compound  space group  case  functional  remark  result  experimental value
Bi<sub>2</sub>Te<sub>3</sub>  -  neutral Bi vacancy (5-fold site) in a sheet, supercell size: 30 atoms  r²SCAN  -  ionization potential 4.75 eV  -
SrPd<sub>2</sub>Au<sub>4</sub>  I4/mmm  neutral Sr vacancy, 28-atom supercell, referenced to the pure elements  vdW-DF3-opt1  doubtful: it includes the strain energy of another functional's geometry  formation enthalpy 4.25 eV  -
c-TiS<sub>2</sub>  -  -  WC  doubtful: it includes the strain energy of another functional's geometry  ΔE<sub>f</sub> -1.34 eV per atom  TiS2 (A (low-temperature solid), P-3m1): formation enthalpy -407.1 kJ/mol, or -1.4064 eV/atom (298 K)
Cr<sub>2</sub>Pd<sub>6</sub>Ni  Fmmm  -  HSE06  not the ground state  electronic DOS in a window of about ±0.2 eV centered on the Fermi energy 0.433 states/eV per atom; electron spin polarization in an energy window around E<sub>F</sub> 22.04 %; maximum spin magnetic moment on a single atom 3.287 μB  -
MnPt<sub>5</sub>  Cmmm  -  PBEsol  -  atomic volume 14.7 Å^3/atom  -
scheelite-type BaMoO<sub>4</sub>  I4<sub>1</sub>/a  Ti atom occupying a Mo lattice site, 1 in every 4 substituted  r²SCAN+rVV10  doubtful: it includes the strain energy of another functional's geometry  ΔE<sub>sub</sub> 2.57 eV  -
Ca2TaPt3Si4  P-4m2  neutral Ta vacancy, 40-atom cell  LDA  -  electronic DOS in a window of about ±0.4 eV centered on the Fermi energy 0.448 states/eV per atom  -
Sc<sub>7</sub>As<sub>2</sub>Te<sub>2</sub>  Imm2  neutral As vacancy, supercell size: 33 atoms  BEEF-vdW  doubtful: the average over energy may be far from the value at the Fermi level itself, and can even change the other way  electronic DOS in a window of about ±0.4 eV centered on the Fermi energy 1.096 states/eV per atom  -
HfCoNi4  F-43m  neutral Co vacancy, 24-atom cell  PBEsol  -  electronic DOS in a window of about ±0.4 eV centered on the Fermi energy 1.207 states/eV per atom; electron spin polarization in an energy window around E<sub>F</sub> -38.90 %; total spin moment m<sub>s</sub> of the cell 6.374 μB; maximum spin magnetic moment on a single atom 1.541 μB  -
BaAg<sub>2</sub>BiAs  P4/nmm  -  LDA  -  electronic DOS in a window of about ±0.4 eV centered on the Fermi energy 0.278 states/eV per atom  -
LaAs<sub>2</sub> (010) surface  P2<sub>1</sub>/c  3.4 Å thin film  HSE06  -  E<sub>vac</sub> − E<sub>F</sub> 3.51 eV  -
Pt<sub>3</sub>Ag<sub>5</sub>  R-3m  neutral interstitial H atom, supercell size: 32 atoms  PBEsol  -  electronic DOS in a window of about ±0.4 eV centered on the Fermi energy 0.396 states/eV per atom  -
Sc<sub>5</sub>RuPd<sub>4</sub>  P4/mmm  -  PET-OMat-S (machine-learned potential)  -  ΔE<sub>f</sub> -0.85 eV per atom  -
ordered SnSe<sub>1.5</sub>Te<sub>0.5</sub>  Pm  -  HSE06+D3  -  calculated band gap E<sub>g</sub> 0.48 eV  -
CdHg<sub>6</sub>Te<sub>7</sub>  P1  neutral Cd on the Hg site (site 4 of 6), 28-atom supercell, referenced to the pure elements  PBEsol  -  formation enthalpy -0.45 eV  -
Li<sub>2</sub>O  -  (311) surface slab, approximately 14 Å thick  TM  -  ionization potential 4.30 eV  -
BaMgS<sub>2</sub>  -  (001) surface slab, about 9 Å thick, orientation given in the ordered crystal's axes, with calcium in place of the outermost barium  TASK  -  conduction band minimum below the vacuum level 1.71 eV  -
Fe<sub>2</sub>P<sub>2</sub>O<sub>7</sub>  C2/m  -  r²SCAN  -  maximum spin magnetic moment on a single atom 3.588 μB  -
Pd<sub>5</sub>Au<sub>2</sub>Al  I4/mmm  neutral Pd vacancy (next to 4 Al and 8 Pd), 32-atom supercell, referenced to the pure elements  r²SCAN  -  formation enthalpy 0.92 eV  -
Mg<sub>4</sub>PdZn<sub>2</sub>  -  (0001) surface slab, thickness ≈ 7 Å, indices referred to the ordered cell  PBEsol  doubtful  E<sub>vac</sub> − E<sub>F</sub> 3.43 eV  -
Y<sub>3</sub>Cu<sub>9</sub>Al<sub>2</sub>  C2/m  neutral Al on the Cu site (10-fold site), 28-atom supercell, referenced to the pure elements  LDA  doubtful: it includes the strain energy of another functional's geometry  formation enthalpy -0.71 eV  -
Hf<sub>2</sub>MnB<sub>2</sub>  P4/mbm  Mo atom occupying a Mn lattice site, 1 in every 6 substituted  optB88-vdW  -  electronic DOS in a window of about ±0.4 eV centered on the Fermi energy 0.445 states/eV per atom  -
CuHgInTe3  Cm  (010) surface, 8.9 Å film  HISS  -  calculated band gap E<sub>g</sub> 1.76 eV  -
ordered CdS<sub>0.2</sub>Te<sub>0.8</sub>  Cm  -  PBEsol  -  ΔE<sub>f</sub> -0.42 eV per atom  -
TiMoC  R3m  -  MS-B86bl  -  electronic DOS in a window of about ±0.4 eV centered on the Fermi energy 0.710 states/eV per atom  -
CoI3  R-3  sheet, 2 layers  r²SCAN  -  ionization potential 5.71 eV  -
RuPtNiAl3  P4mm  (110) surface, 4.3 Å film  HSE06  -  calculated band gap E<sub>g</sub> 0.00 eV  -
CuGaAl  P4/nmm  neutral Cu on the Al site, 24-atom supercell, referenced to the pure elements  HSE06  doubtful: it includes the strain energy of another functional's geometry  formation enthalpy 0.70 eV  -
Ga<sub>3</sub>AlP<sub>3</sub>As  Pm  -  MN15-L  -  calculated largest energy gap near the Fermi level 1.721 eV; calculated gap between the highest occupied and lowest unoccupied levels 1.721 eV  -
TaW<sub>2</sub>SnS<sub>8</sub>  -  Se atom occupying a S lattice site (next to 3 W) in a sheet, 1 in every 32 substituted  r²SCAN  -  E<sub>vac</sub> − E<sub>F</sub> 5.96 eV  -
Mg<sub>2</sub>AgGaSe<sub>4</sub> (100) surface  I-42m  6.0 Å thin film  HISS  -  ionization potential 6.71 eV  -
ordered Hg<sub>0.5</sub>Zn<sub>0.5</sub>Se  Cm  -  PET-MAD-S 1.6 (machine-learned potential)  -  compression modulus 53 GPa  -